Computed values

an unsupported 5-cation-layer ZrO₂ (111) slab cleaved from the monoclinic P21/c phase (exchange of one O for 2 Cl on both faces, 1 per face per 49 Å² cell) was studied in one-shot HSE06 on r2SCAN+rVV10 orbitals and geometries (remark: not checked against measurements), where its surface energy σ (mean of both faces, relative to the crystal and free HCl and H2O at 0 K) equals 0.79 J m-2, its energy with respect to the bulk monoclinic (P21/c) phase and isolated HCl and H₂O molecules at 0 K equals 245.0 meV per cation, its formation energy of the Cl-substituted slab from the clean slab and HCl with loss of H₂O, per O replaced by 2 Cl (negative if favourable) equals -1.382 eV and its IP − IP_bare (each from the bulk valence band edge and averaged over both faces) equals 1.19 eV. Within DD-r2SCAN, the complex formed by the copper interstitial and a substitutional carbon dopant (Cuᵢ–C_Si) in diamond cubic silicon (Fd3̄m) (spin magnetic moments of 1 and 0 μB in charge states 0 and -1, respectively, metastable in charge state 0) (remark: one charge is never the lowest (negative U); the pair isn't bound at some charges; one vibration describes it poorly; such values missed their lab check) is found to have a Huang–Rhys factor for lattice relaxation after the charge-state change -1 → 0, evaluated in charge state 0 of 38, an effective harmonic phonon energy of the q = 0 potential energy curve in the 0/-1 configuration coordinate diagram of 10 meV, a Huang–Rhys factor for lattice relaxation after the charge-state change 0 → -1, evaluated in charge state -1 of 30, an effective harmonic phonon energy of the q = -1 potential energy curve in the 0/-1 configuration coordinate diagram of 11 meV and a free-to-bound emission linewidth at 0 K (hole capture in charge state -1) of 0.08 eV. Within HISS, a single F-for-O substitution in an amorphous oxide with cation composition In:Ga:Zn = 1:3:6 (site: O, original bonds: Zn 1.93/1.98/2.00/2.11 Å, Fermi level: CBM, reference states: ½F₂ and ½O₂) (remark: a learned potential made the glass; not checked against measurements; one site in one model) is found to have a ΔEf (charge +1) of -0.31 eV and a ΔEf (charge -1) of 0.39 eV. Within rev-vdW-DF2//r2SCAN+rVV10, the reaction Cl* + H* → HCl(g) (recombinative desorption) at an atom of a step's edge and a top atom bonded to it (C-Cl and Si-H) on otherwise hydrogen-covered (0001) face of 4H-SiC with bilayer steps (slab model with a 2.62 nm² lateral cell) (remark: r2SCAN+rVV10 missed its lab check on barriers; a higher saddle may lie on the way; a lower path may exist; other bonds change too; the saddle covers only part of the step; the surface rearranged as it relaxed) is found to have a forward reaction barrier, Ea,fwd of 2.59 eV and a ΔE‡_overall, largest rise from any state to a subsequent one, desorption step included of 3.83 eV. A C atom (in C4H12NSi; bonded to N and 3 C) of reacted SiH2(NHtBu)2 (split into C4H12NSi (on Hf and O) and C4H10N (on Hf)) on clean (1̄11) face of HfO₂ in the monoclinic phase (θ = 0.76 nm⁻²) was studied in PBEsol ΔSCF on r2SCAN+rVV10 geometries (remark: its lab check passed, but had no case like this; other products may be lower), where its C 1s XPS peak position on a binding-energy scale zeroed at the adsorbate-free surface's vacuum level and calibrated with one measured line equals 292.02 eV. A free-standing 0.66 nm thick (100) film of CoSi (P213) (12 atomic layers, both faces Co/Si-terminated and cut 0.87 Å above the next Co/Si layer, with 5.2 N atoms/nm² adsorbed in an ordered layer on the top face, 300 K, current along the more conductive in-plane <100> axis, by projection on atomic spheres) was studied in DFT (r2SCAN) (remark: magnetic here, unlike the bulk, perhaps spuriously; functionals differ widely on its moments), where its relative contribution of atomic layer 12 from the top (cobalt) to the ballistic conductance equals 15.5 %. H₂ adsorbed on the Ru (101̄5) facet was studied in rev-vdW-DF2, where its zero-point energy change on adsorption (ΔZPE) equals 0.07 eV, its adsorbate net charge from Bader charge analysis equals -0.07 e, its work function change upon adsorption at one adsorbate per 1.35 nm² equals -0.07 eV and its ω_max of the adsorbate (harmonic) equals 2384 cm-1. SiCl₂N(CH₃)₂* → SiClN(CH₃)₂* + Cl* on Si-terminated TiSi(210) (b < c < a) was studied in harmonic transition-state theory on optB88-vdW//rev-vdW-DF2 (remark: the same calculation in rev-vdW-DF2 missed its lab check on barriers), where its lg(k_fwd/s⁻¹) at 200 °C equals 12.6, its lg(k_fwd/s⁻¹) at 300 °C equals 12.6, its lg(k_fwd/s⁻¹) at 400 °C equals 12.6 and its log10 of the backward rate constant in site⁻¹ s⁻¹ at 300 °C and unit coverages equals 10.5.